First-principles data

## a 3-layer stack of GaS in AbbA BaaB AbbA stacking, sites lettered from the bottom, anions in capitals
optB86b-vdW results
remark: not checked against measurements
in-plane lattice parameter a constrained to the monolayer value: 3.592 Å
interlayer binding energy per interface: 19.11 meV/Å²
electrostatic potential offset between vacuum plateaus (top minus bottom): 0.0 mV
out-of-plane 2D polarization (positive upward): 0.000 pC/m

## amorphous oxide with a metal composition of In:Ga:Zn = 1:2:1, Ga atom (bonded to 5 O at 1.85 to 2.04 Å) (the lower in coupling of 2 such), pristine structure from quench run 2
HSE06 on r2SCAN geometries results
remark: such values missed their lab check; a learned potential made the glass
⁷¹Ga quadrupolar coupling constant C_Q: -5.0 MHz

## amorphous SiO2 of ordinary density, built by bond switching, one He atom, at one cell's bottleneck, in a ring of 9 Si and 9 O atoms, centred 2.1 Å from the nearest atom of the undisturbed glass, closest contact He to O 2.32 Å
r2SCAN on r2SCAN+rVV10 geometries results
remark: the same calculation in r2SCAN+rVV10 missed its lab check on average over such films; the glass is a bond-switching model
permeation activation energy EP (maximum along the most favorable pathway through the glass, measured from the free gas): 0.30 eV
overall diffusion barrier along the optimal minimum-energy path (MEP) through the glass, referenced to the lowest-energy site: 0.31 eV

## alpha-Al2O3 (R-3c), Mg on Al's site, charge -1
HSE06 results
shortest Mg–O distance around Mg (×3): 1.94 Å
Mg–O bond-stretching stiffness for each of the 3 O atoms closest to Mg: 6.8 eV/Å²
Mg–O distance (4th to 6th nearest O atoms): 2.08 Å
radial spring constant between magnesium and the 4th to 6th closest oxygen atoms: 1.7 eV/Å²

## gaseous Bi(OMe)3, name: trimethoxobismuth
binary-encounter-Bethe (BEB) theory on Hartree-Fock orbitals with an ωB97M-V threshold results
remark: not checked against measurements
σ_ion (total, electron impact, 10 eV): 0.0326 Å²
σ_ion (total, electron impact, 12 eV): 0.347 Å²
σ_ion (total, electron impact, 15 eV): 1.73 Å²
σ_ion (total, electron impact, 20 eV): 4.96 Å²
σ_ion (total, electron impact, 30 eV): 10.3 Å²
σ_ion (total, electron impact, 50 eV): 15.2 Å²

## the reaction Ru(Me-amd)2(CO)2(g) + 6 Al(C2H5)3(g) → RuAl6(s) + 2 CH3CHNCH3(g) + 13 C2H4(g) + 6 C2H6(g) + 2 CO(g) + 2 NH3(g), Me-amd: N,N'-dimethylacetamidinate
r2SCAN+rVV10//rev-vdW-DF2 results
remark: this method missed its lab check, putting depositions too far uphill
reaction energy (electronic): 6.20 eV
free energy of reaction, ΔGr, at 200 °C and a partial pressure of 1 bar for each gas: -5.99 eV
free energy of reaction, ΔGr, at 300 °C and a partial pressure of 1 bar for each gas: -8.34 eV
free energy of reaction, ΔGr, at 400 °C and a partial pressure of 1 bar for each gas: -10.62 eV

## non-crystalline Ga2O3, Ga atom (bonded to 5 O at 1.80 to 2.22 Å), pristine structure from quench run 3
LAK on r2SCAN geometries results
remark: such values missed their lab check; a learned potential made the glass
⁷¹Ga quadrupolar coupling constant C_Q: 23.9 MHz

## hexagonal Ru (#194), cleavage fracture on a (0001) plane decorated with S_Ru substitutional defects, S coverage 3.95 atoms nm⁻² or 1 per 4 primitive 1×1 cells, no net cell charge, cleavage through a 2.13 Å interlayer gap
RPBE on rescaled r2SCAN geometries results
remark: not checked against measurements
relaxed work of separation W_sep (both surfaces combined): 3.47 J m-2